DFT results

Calculations on an O atom (bonded to 3 In; 3.95 Å from the defect) at an O vacancy (charge 0; the missing O was bonded to 2 In and 1 Ga; nearest metals Ga at 1.9 Å, In at 1.9 Å, In at 2.4 Å, Zn at 3.3 Å and Zn at 3.4 Å) in InGaZnO4 in a low-density amorphous state at 4.75 g/cm³ with HSE06 on r²SCAN geometries (remark: such values missed their lab check; a learned potential made the glass; the structure isn't a minimum in HSE06) yield a ¹⁷O quadrupole coupling C_Q (eQV_zz/h) of 5.67 MHz.
Calculations on an O atom (bonded to 2 In and 2 Ga at 1.89 to 2.57 Å) in amorphous In-Ga-Zn-O (In:Ga:Zn = 2:2:1) (sample 2, generated by quenching, no defect introduced) with r2SCAN meta-GGA (remark: such values missed their lab check; a learned potential made the glass) yield a ¹⁷O quadrupole coupling C_Q (eQV_zz/h) of -3.01 MHz and an EFG tensor asymmetry of 0.83.